[HSE06] Li2RbPSe3S [Cm] (remark: doubtful: it includes the strain energy of another functional's geometry): energy of mixing from Li2RbPS4 and Li2RbPSe4 in the I-42m structure = 2.638 meV/atom
[HSE06] Li2RbPSeS3 [Cm] (remark: doubtful: it includes the strain energy of another functional's geometry): energy of mixing from Li2RbPS4 and Li2RbPSe4 in the I-42m structure = 2.623 meV/atom